Computed values

Q: What does DFT-r2SCAN give for Cu4La3BaO12 (space group Im-3)?
A: The ΔHf is -2.1 eV/atom.

Task: estimate the DFT-r2SCAN result for PbBiO2Br (space group Cmcm).
Answer: total magnetic moment per atom 0.0 μB per atom

Q: What does DFT-r2SCAN give for Zn(OH)2·3H2O (space group P1)?
A: The calculated Eg^dir is 4.15 eV.

Q: What does r2SCAN+U+rVV10 give for KMoCl6 (space group C2)?
A: The total magnetic moment per atom is 0.0 μB per atom.

Task: estimate the DFT-r2SCAN result for LaTlF6 (space group Pmn21).
Answer: total magnetic moment per atom 0.0 μB per atom

Q: What does DFT-PBE give for Li2N3Cl (space group Pmc21)?
A: The bulk modulus B is 15 GPa.

Q: What does DFT-r2SCAN give for PbPtF6 (space group R-3m)?
A: The bulk modulus B is 68 GPa.

Q: What does DFT-r2SCAN give for Zr2MgH6 (space group P-3m1)?
A: The ΔHf is -0.5 eV/atom.

Task: estimate the DFT-HSE06 result for Ba2KTe3 (space group C2/m).
Answer: calculated Eg^dir 1.95 eV

Task: estimate the DFT-r2SCAN result for Ru2GdCP (space group Cmcm).
Answer: ΔHf -0.8 eV/atom

Task: estimate the DFT-HSE06 result for Ca4P2Te (space group C2/m).
Answer: calculated Eg^dir 2.02 eV, mass per unit volume 2.47 g/cm³ and signed distance to the hull of all other phases (positive above) 42 meV atom⁻¹

Task: estimate the PBEsol+DMFT at 600 K result for CoY2N3 (space group Immm) (double counting: following, kelvin: 600).
Answer: share of the density of states projected onto magnetic ions at the poorer gap edge in dynamical mean-field theory (0 if there is no gap or a wide band sets it) 0.0 %

Q: What does r2SCAN+D4 give for S2O3F4 (space group P1)?
A: The volume per atom is 15 Å^3/atom.

Task: estimate the DFT-HSE06 result for W2HgCl6 (space group Fm-3m).
Answer: Eg (HSE06) 1.31 eV

Q: What does DFT-r2SCAN give for Ta2EuRbO7 (space group P4/mmm)?
A: The ΔHf is -3.0 eV/atom.

Task: estimate the G0W0@HSE06 result for FeMnO3 (space group P-1) (start: HSE06).
Answer: QP energy gap Eg from HSE06-based G0W0 2.40 eV, minimum direct quasiparticle gap within a single spin channel (G_0W_0, HSE06 starting point) 2.54 eV, energy separation between spin-up and spin-down conduction band minima from one-shot GW on HSE06 1.90 eV and valence band edge spin splitting (HSE06+G0W0) 1.00 eV

Q: What does r2SCAN+U give for MnNi2LiO4 (space group I4/mcm)?
A: The mass per unit volume is 5.69 g/cm³, the signed distance to the hull of all other phases (positive above) is 70 meV atom⁻¹ and the electronic density of states at the Fermi level N(EF) is 0.09 per eV per atom.

Q: What does r2SCAN, from the Fermi surface give for LiCo2O4 (space group Fd-3m)?
A: The mean intraband plasma frequency is 1.28 eV.

Task: estimate the r2SCAN+rVV10 result for Bi2MnLi3 (space group I-42d).
Answer: volume per atom 24 Å^3/atom

Q: What does r2SCAN+rVV10 give for Au2Sc3F15 (space group P-1)?
A: The total magnetic moment per atom is 0.0 μB per atom.

Q: What does r2SCAN+rVV10 give for TbNaSe2 (space group R-3m)?
A: The shear modulus G is 30 GPa and the Young's modulus (Y) is 73 GPa.

Q: What does DFT-r2SCAN give for ZrCu2P2 (space group P-3m1)?
A: The ΔHf is -0.8 eV/atom.

Task: estimate the r2SCAN+rVV10 result for WCuCsSe4 (space group Pma2).
Answer: ΔHf -0.7 eV/atom

Q: What does DFT-r2SCAN give for Ga3Ir2CoTh3 (space group P-62m) (non-spin-polarized)?
A: The volume per atom is 20 Å^3/atom.

Q: What does DFT-r2SCAN give for calcium carbonate (space group P21/m)?
A: The mass per unit volume is 2.87 g/cm³, the signed distance to the hull of all other phases (positive above) is 19 meV atom⁻¹ and the E_coh is 6.06 eV/atom.
Experimentally, CaCO3 (R-3c) has a cohesive energy of 2849.3 kJ/mol (298.15 K, enthalpy of atomisation at 298 K). Experimentally, CaCO3 (calcite, R-3c) has a density of 2.71 g/cm³ (at STP).

Task: estimate the r2SCAN+rVV10 result for Cs2NaGaBr6 (space group Fm-3m).
Answer: calculated band-gap energy 2.0 eV

Q: What does r2SCAN+rVV10 give for SbTeCl (space group P63mc)?
A: The ΔHf is -0.6 eV/atom.

Q: What does DFT-r2SCAN give for Fe2NiIrPt (space group P2/m)?
A: The volume per atom is 13 Å^3/atom.

Q: What does DFT-PBE give for corundum-type In2O3 (space group R-3c)?
A: The total magnetic moment per atom is 0.0 μB per atom.

Q: What does PBE0 give for Eu2CsBr4Cl (space group I4/mcm)?
A: The DFT-PBE0 energy gap Eg is 4.04 eV.

Task: estimate the r2SCAN+U result for Fe4MnCoO8 (space group F-43m).
Answer: ΔHf -1.7 eV/atom

Task: estimate the r2SCAN+U+rVV10 result for MoVCl6 (space group Fdd2).
Answer: ΔHf -1.4 eV/atom